Simulation summary

Calculations on a t-ZrO2 (101) slab in vacuum (P42/nmc, 2 cation layers) (indexed on a 3.6 × 3.6 × 5.2 Å cell, with 4 × (O replaced by 2 F) on each face per 45 Å² cell) with one-shot HSE06 on r²SCAN+rVV10 orbitals and geometries (remark: not checked against measurements) yield an E(parent bulk) − E(monoclinic P21/c bulk) of 96.6 meV per cation.
Calculations on a free-standing (111) film of 4 cation layers cut from non-polar orthorhombic (Pbcn) HfO2 (indexed on a 4.9 × 5.7 × 5.2 Å cell, bare) with r²SCAN+rVV10 (remark: not checked against measurements) yield an E(parent bulk) − E(monoclinic P21/c bulk) of 120.4 meV per cation.